Compound, Symmetry, System, Functional, ¹¹⁵In nuclear quadrupole coupling constant [MHz], EFG asymmetry parameter η, net spin within the atom's Voronoi cell [electrons], s-projected spin magnetization within the atom's PAW sphere [electrons], p-projected spin magnetization within the atom's PAW sphere [electrons], d-orbital spin population in the atom's PAW sphere [electrons]
bixbyite diindium trioxide, Ia3̄, "Zn substitutional on In paired with a Zr substitutional on In, charge +1, spin 1/2, on the In site with 6 O at a mean 2.19 Å and the In site with 6 O at a mean 2.19 Å, about C1 symmetry, nucleus: In with 6 O at 2.14 to 2.27 Å, 2.27 Å from the atom with the most spin", HSE, 172, 0.40, -0.005, -0.002, -0.004, -0.001